TaNb2Al9 (Fmmm) by DFT (PBEsol) => formation energy -0.4 eV per atom
orthorhombic Nb<sub>5</sub>Mo (#65) by SevenNet-0 (machine-learned potential) => elastic Debye temperature 167.4 K
tetragonal CdCu<sub>2</sub>Zn<sub>4</sub> (#139) by PET-OMAD-S (machine-learned potential) (remark: without LO-TO splitting) => highest zone-center phonon 259 cm⁻¹
orthorhombic CsNiH (#63) by r2SCAN meta-GGA => volume 23 Å³ per atom
SnPbZn2SeTe3 (Pm) by SevenNet-l3i5 (machine-learned potential) (remark: without LO-TO splitting) => highest zone-center phonon 180 cm⁻¹
rhombohedral Cd<sub>6</sub>HgSe<sub>3</sub>Te<sub>4</sub> (#160) by MACE-MPA-0 (machine-learned potential) (remark: without LO-TO splitting) => highest zone-center phonon 172 cm⁻¹
Cs3RbNa4Se2Te2 (I4mm) by DFT-LDA (remark: doubtful: it includes the strain energy of another functional's geometry) => formation energy -1.1 eV per atom
NbRh2Zn (Fm-3m) by r2SCAN meta-GGA => volume 15 Å³ per atom
HfTe2 (R-3m) by r2SCAN+D3(BJ) => lowest optical phonon at the zone centre (negative if imaginary) 92.00 cm⁻¹
rhombohedral Sc<sub>4</sub>Au<sub>3</sub>Tl (#166), at 3 GPa by MACE-MPA-0 (machine-learned potential) => volume 20 Å³ per atom
orthorhombic Ba<sub>2</sub>Cu<sub>3</sub>O<sub>5</sub> (#65) by optPBE-vdW => formation energy -1.6 eV per atom
SnPS3 (R-3), -2% uniaxial strain along [11-20] by TASK => calculated smallest direct gap 2.579 eV